Calculated properties

* Cs2SnHgBr6 (space group Fm-3m), neutral Cs vacancy, 40-atom cell, from the pure elements: DFT (LDA) (remark: doubtful) formation energy 3.73 eV
* LaTaN2O (space group Pmc21), neutral N vacancy (5-fold site), 40-atom cell, from the pure elements: DFT-PBEsol formation energy 3.34 eV
* Zr5TiZn6 (space group Cmmm), neutral Zr vacancy (site 3 of 3), 36-atom cell, from the pure elements: DFT (LDA) (remark: doubtful: it includes the strain energy of another functional's geometry) formation energy 2.44 eV
* ZrCu4Al8 (space group Immm, no. 71), neutral copper vacancy (VCu), 26-atom supercell, referenced to the pure elements: DFT-PBEsol formation energy 0.80 eV
* InAl4P4As (space group Imm2, no. 44), neutral aluminum vacancy (VAl) (site 2 of 4), 30-atom supercell, referenced to the pure elements: r2SCAN+D3(BJ) formation energy 4.91 eV
* CdHg2Te3 (space group Pmm2, no. 25), neutral mercury interstitial (Hg_i), 24-atom supercell, referenced to the pure elements: r2SCAN+SOC (remark: doubtful: it includes the strain energy of another functional's geometry) formation energy 1.37 eV
* Zr5Ga2Sb (space group Fmmm), neutral Zr-on-Ga antisite, 32-atom cell, from the pure elements: DFT-PBEsol formation energy 1.93 eV
* Ag2Te2Se (space group P-1), neutral H interstitial, 30-atom cell, from the pure elements: DFT-HSE06 (remark: doubtful: it includes the strain energy of another functional's geometry) formation energy 0.75 eV
* InGa2Al3P6 (space group P3m1, no. 156), neutral aluminum on the indium site (AlIn), 48-atom supercell, referenced to the pure elements: DFT-HSE06 (remark: doubtful: it includes the strain energy of another functional's geometry) formation energy -1.07 eV
* PtPdNi2Si2 (space group P4mm, no. 99), neutral nickel on the platinum site (NiPt), 24-atom supercell, referenced to the pure elements: DFT-HSE06 (remark: doubtful: it includes the strain energy of another functional's geometry) formation energy 1.00 eV
* Pt2Pd4GeSi2 (space group P1), neutral Pd-on-Pt antisite (3-fold site), 27-atom cell, from the pure elements: PET-OMat-S (machine-learned potential) formation energy -0.18 eV
* ordered GeSe0.25Te0.75 (space group Cm, no. 8), neutral tellurium vacancy (VTe) (site 2 of 2), 24-atom supercell, referenced to the pure elements: DFT-PBEsol formation energy 2.09 eV
* Ba3As2P (space group P-62m), neutral Ba vacancy (site 1 of 2), 36-atom cell, from the pure elements: PET-OMat-S (machine-learned potential) formation energy 3.17 eV
* Ga3Al3P4Sb2 (space group Cm, no. 8), neutral aluminum vacancy (VAl) (site 3 of 3), 36-atom supercell, referenced to the pure elements: DFT (LDA) (remark: doubtful: it includes the strain energy of another functional's geometry) formation energy 3.11 eV
* Hf2Pt9Ga (space group P4/mmm), neutral Pt vacancy (site 3 of 4), 24-atom cell, from the pure elements: rMS-RPBEl (remark: doubtful: it includes the strain energy of another functional's geometry) formation energy 2.51 eV
* ScIn3GaN5 (space group R3m, no. 160), neutral indium vacancy (VIn) (site 2 of 3), 30-atom supercell, referenced to the pure elements: DFT (LDA) (remark: doubtful: it includes the strain energy of another functional's geometry) formation energy 6.78 eV